DFT results

1. GdSeO3Cl (space group No. 62), N dopant on an O site (2-fold site), substituted fraction x = 1/12: PBEsol substitution energy 4.79 eV
2. RbMnO4 (space group No. 62), Tc dopant on a Mn site, substituted fraction x = 1/4: r2SCAN+rVV10 substitution energy -1.34 eV
3. Ge3Si (space group No. 51), Al dopant on a Ge site (site 3 of 3), substituted fraction x = 1/24: MACE-MPA-0 (machine-learned potential) substitution energy 0.31 eV
4. AgAlS2 (space group No. 156), Nb dopant on an Ag site, substituted fraction x = 1/9: AM05 (remark: doubtful: it includes the strain energy of another functional's geometry) substitution energy 1.94 eV
5. Ti2NbSi2 (space group P4/mbm), Sc substituting for Ti, 1 in 12: SevenNet-0 (machine-learned potential) substitution energy 0.28 eV
6. Ca4Hf4O11 (space group No. 6), La dopant on a Hf site (6-fold site), substituted fraction x = 1/8: PBEsol (remark: doubtful: two programs disagree under PBEsol) substitution energy 0.91 eV
7. Sc2C (space group P-3m1), Pb substituting for Sc, 1 in 18: HSE06 substitution energy 1.90 eV
8. SiC (space group P3m1), Zn substituting for Si (site 4 of 5), 1 in 20: r²SCAN substitution energy 4.38 eV
9. IrCoCuSi (space group F-43m), Pd substituting for Cu, 1 in 8: optB88-vdW (remark: doubtful: it includes the strain energy of another functional's geometry) substitution energy 0.93 eV
10. IrGe4 (space group No. 152), Bi dopant on an Ir site, substituted fraction x = 1/6: r²SCAN substitution energy 4.08 eV
11. TiNb2Mo3 (space group No. 123), Ta dopant on a Nb site, substituted fraction x = 1/8: PET-OMat-S (machine-learned potential) substitution energy -0.17 eV
12. BaCu3InS4 (space group Ama2), Cd substituting for In, 1 in 4: PET-MAD-S 1.6 (machine-learned potential) substitution energy 0.12 eV
13. TaZn3 (space group No. 123), Al dopant on a Zn site (next to 4 Ta and 8 Zn), substituted fraction x = 1/24: PET-MAD-S 1.6 (machine-learned potential) substitution energy -0.10 eV
14. PdSe2 (space group P21/c), Ag substituting for Pd, 1 in 12: rVV10 substitution energy 0.71 eV
15. Ta2GaC MAX phase (space group P63/mmc), Cr substituting for Ta, 1 in 16: r2SCAN+rVV10 substitution energy 1.50 eV
16. BaAu2Ga2 (space group No. 129), In dopant on a Ga site (4-fold site), substituted fraction x = 1/16: r²SCAN substitution energy -0.02 eV
17. ScTi5N6 (space group C2/m), S substituting for N (site 2 of 2), 1 in 24: PBEsol substitution energy 2.67 eV
18. hexagonal Co3N, Al dopant on a Co site, substituted fraction x = 1/18: r²SCAN substitution energy -1.09 eV
19. Pt9CuSn2 (space group No. 123), Au dopant on a Pt site (site 4 of 4), substituted fraction x = 1/18: PBEsol substitution energy 0.26 eV
20. CdGa2SnAs4 (space group I-42m), Pb substituting for Sn, 1 in 5: r²SCAN substitution energy 0.60 eV
21. Ga2Al3 (space group No. 166), Pb dopant on an Al site (next to 6 Al and 6 Ga), substituted fraction x = 1/21: LDA (remark: doubtful: it includes the strain energy of another functional's geometry) substitution energy 0.87 eV
22. ScPt6Zn (space group No. 123), Hg dopant on a Zn site, substituted fraction x = 1/4: r²SCAN substitution energy 1.60 eV
23. Hf3Ni4Si4 (space group Immm), Zr substituting for Hf (6-fold site), 1 in 9: HSE06 substitution energy -0.36 eV
24. La5CuBi3 (space group No. 193), Ag dopant on a Cu site, substituted fraction x = 1/4: r2SCAN+rVV10 substitution energy -0.33 eV